Simulation summary

ordered Mg0.5Zn0.5Se in P-4m2, Fe-on-Mg substitution, under the most favorable growth conditions for the defect by r2SCAN+rVV10 with HSE06 band edges => formation energy with Fermi level in mid gap 0.26 eV
In2Te3 in I41md, interstitial H, in the growth that favours it most by r2SCAN+rVV10 with HSE06 band edges => formation energy with Fermi level in mid gap 1.67 eV